Compound; Symmetry; Case; Method; Remark; Result
YFe2P2; I4/mmm; -; r2SCAN + SOC; -; "Fe orbital moment for magnetization along the c axis 0.029 Bohr magnetons; local orbital moment on Fe for spin quantisation along the a axis 0.029 Bohr magnetons"
SnBiSbO6; P-31c; antisite Sn on the Bi sublattice (Sn(Bi)), in the growth limit that most favours this defect; r2SCAN with HSE06 band edges; further charges may be stable; defect formation energy of the +1 charge state for EF at the valence band edge -0.19 eV
RhCoTi6; I4/mmm; -; r2SCAN + SOC; -; "Rh orbital moment for magnetization along the c axis 0.012 Bohr magnetons; local orbital moment on Rh for spin quantisation along the a axis 0.008 Bohr magnetons"
Ni2LuO4; Fd-3m; -; r2SCAN; -; "Dsw 314 meV Å²; exchange stiffness A 4.7 pJ/m"
TiMnMg2N4; P2/m; -; r2SCAN + SOC; -; "m_orb(Mn) for M ∥ b -0.009 Bohr magnetons; μ_orb of Mn (spins ∥ [0.08 0 1]) -0.011 Bohr magnetons"
melt-quenched amorphous Fe68B32; -; -; r2SCAN; a learned potential made the glass; elastic modulus (E) 198.418 GPa
IrPb2Tl2O6; P-1; -; r2SCAN; -; "Ir-projected spin moment magnitude from a calculation with spin-orbit coupling 0.74 Bohr magnetons; O-projected spin moment magnitude from a calculation with spin-orbit coupling 0.11 Bohr magnetons"
Co3FeTi4; P4/mmm; -; r2SCAN + SOC; -; "magnetic anisotropy constant K -0.014 MJ/m³; magnetocrystalline energy -0.0024 meV per magnetic atom"
AuNi2Ti3; P-3m1; -; r2SCAN; -; "principal component of the electric field gradient at the gold site -3.23 ×10²¹ V/m²; electric field gradient asymmetry η at the gold nucleus 0.00"
Sn2As2Te5; P-3m1; p-type conduction; r2SCAN + SOC; The undoped crystal's own electrons and holes change the coefficient by 10 μV/K or more up to 10¹⁹ per cm³ at 300 K, up to 10²⁰ at 600 K and up to 10²⁰ at 900 K, and the second set's often at heavier doping and lower temperature too. Those values hang on the gap, and on giving electrons and holes the same relaxation time. r2SCAN usually makes a gap too narrow; Seebeck coefficient at 300 K and a carrier concentration of 1e+21 cm⁻³ 37 uV/K
Ba3Pt2Sn7; Cmmm; -; r2SCAN; -; "principal component of the electric field gradient at the platinum site -4.33 ×10²¹ V/m²; electric field gradient asymmetry η at the platinum nucleus 0.53"
Bi3ScS6; R-3; holes; r2SCAN + SOC; The undoped crystal's own electrons and holes change the coefficient by 10 μV/K or more up to 10¹⁸ per cm³ at 900 K, and the second set's often at heavier doping and lower temperature too. Those values hang on the gap, and on giving electrons and holes the same relaxation time. r2SCAN usually makes a gap too narrow. HSE06 gives these bands a gap of 1.78 eV; "maximum S²σ/τ at 600 K 29 ×10¹⁰ W/(m K² s); maximum S²σ/τ at 900 K 32 ×10¹⁰ W/(m K² s)"
Ag3SbSe4; I-42m; p-type conduction; HSE06 + SOC; -; "Seebeck coefficient at 900 K and a carrier concentration of 1e+18 cm⁻³ -101 uV/K; Seebeck coefficient at 900 K and a carrier concentration of 1e+19 cm⁻³ 377 uV/K; Seebeck coefficient at 900 K and a carrier concentration of 1e+20 cm⁻³ 305 uV/K; Seebeck coefficient at 900 K and a carrier concentration of 1e+21 cm⁻³ 146 uV/K"
Ag2CO3; P21/m; Cd on Ag's site, in equilibrium with the phases into which the crystal would decompose; r2SCAN with HSE06 band edges; -; defect formation energy of the +1 charge state for EF at the valence band edge 0.41 eV
Pd9FeSb2; P4/mmm; -; r2SCAN + SOC; -; "magnetic anisotropy constant K -0.060 MJ/m³; magnetocrystalline energy -0.070 meV per magnetic atom"
Pt2RuSc3; P-3m1; -; r2SCAN; -; "principal component of the electric field gradient at the platinum site 0.54 ×10²¹ V/m²; electric field gradient asymmetry η at the platinum nucleus 0.00"
Tl3BSe3; P2_1/m; H interstitial (H(i)); HSE06; -; "(+/-) transition level above the valence band 0.42 eV; (+/-) transition level below the conduction band 0.81 eV"
Ga2SbP; I-42d; H interstitial (H(i)); DD-RSH-CAM; -; "(+/-) transition level above the valence band 0.76 eV; (+/-) transition level below the conduction band 0.87 eV"
C11H8Br2; P2_1; -; r2SCAN+rVV10; -; "mean Bader charge on carbon atoms -0.03 e; mean Bader charge on hydrogen atoms 0.08 e"
BaAuGa3; Cmcm; -; r2SCAN; -; "principal component of the electric field gradient at the gold site 15.1 ×10²¹ V/m²; electric field gradient asymmetry η at the gold nucleus 0.16"
Ir3Co; P4/mmm; -; r2SCAN; -; "principal component of the electric field gradient at the cobalt site -0.66 ×10²¹ V/m²; modulus of the cobalt nuclear quadrupole coupling e²Qq/h 6.69 MHz; highest zero-field quadrupole resonance frequency of the Co nuclei 1.43 MHz"
In5Ba2As5; Pnma; -; r2SCAN+rVV10 and r2SCAN; -; h⁺ polaron eff. mass 0.79 mₑ
Ni9Sc2Y; R-3m; -; r2SCAN + SOC; -; Y orbital moment for magnetization along the c axis -0.004 Bohr magnetons
Ba3BN3; P4/mmm; p-type conduction; r2SCAN + SOC; The undoped crystal's own electrons and holes change the coefficient by 10 μV/K or more up to 10¹⁸ per cm³ at 600 K and up to 10¹⁹ at 900 K, and the second set's often at heavier doping and lower temperature too. Those values hang on the gap, and on giving electrons and holes the same relaxation time. r2SCAN usually makes a gap too narrow. HSE06 gives these bands a gap of 1.31 eV; Seebeck coefficient at 900 K and a carrier concentration of 1e+18 cm⁻³ 20 uV/K
Al2AuSr; Cmcm; 197Au Mössbauer parameters; r2SCAN; -; "gold quadrupole splitting Δ -1.26 mm/s; principal component of the electric field gradient at the gold site -10.6 ×10²¹ V/m²; electric field gradient asymmetry η at the gold nucleus 0.86"
Pu2NpCs2Se6; C2/m; -; r2SCAN+rVV10 shifted to the HSE06 gap; -; "calculated absorption threshold measured from the band-gap energy 0.12 eV; absorption threshold for vertical transitions at α = 10 μm⁻¹ 2.12 eV; α at 589 nm (direct transitions only) 7.3 per μm; ideal PCE at 0.5 μm absorber thickness (direct transitions only) 22.9 %"
RhVP; Pnma; -; r2SCAN + SOC; -; "m_orb(V) for M ∥ b 0.003 Bohr magnetons; V orbital moment for magnetization along the c axis 0.004 Bohr magnetons"
GaZnCa; P-6m2; -; r2SCAN; -; T_lum (film thickness 10 nm) 40 %
glassy SiO2-La2O3-HfO2 (20 mol% HfO2 and 17.6 mol% La2O3, balance SiO2); -; -; r2SCAN+U with HSE06's shift; a learned potential made the glass; "calculated Tauc bandgap Eg 6.229 eV; real part of the refractive index at 633 nm 1.766"
Al0.8125In0.1875N–gallium nitride heterointerface grown on GaN(10−10); -; -; HSE06 + SOC; this method failed a lab check: barrier for holes; valence band offset Ev(In0.1875Al0.8125N) − Ev(GaN) -0.377 eV
C; Fd-3m; As on C's site next to P on C's site; HSE06; "As_C–P_C(0) is lower with its parts further apart; As_C–P_C(-1) is lower with its parts further apart"; "(0/-) acceptor level above the valence band 5.25 eV; (0/-) acceptor level below the conduction band 0.05 eV"
AgPt9Rh2; P4/mmm; -; r2SCAN + SOC; -; "Rh orbital moment for magnetization along the c axis -0.010 Bohr magnetons; local orbital moment on Rh for spin quantisation along the a axis 0.023 Bohr magnetons"